According to r²SCAN, Pt4SeS3 (P-4m2) has a fixed-lattice dE_VBM/dT at 300 K of 0.04 meV/K, a zero-point renormalization of the valence band maximum at fixed lattice parameters of 8 meV and an electron–phonon renormalisation of the valence band maximum at 300 K with fixed lattice parameters of 17 meV.
According to r²SCAN, tetragonal Ga<sub>2</sub>Te<sub>5</sub> (I4/m) has a fixed-lattice dE_VBM/dT at 300 K of 0.22 meV/K, a zero-point renormalization of the valence band maximum at fixed lattice parameters of 23 meV and an electron–phonon renormalisation of the valence band maximum at 300 K with fixed lattice parameters of 76 meV.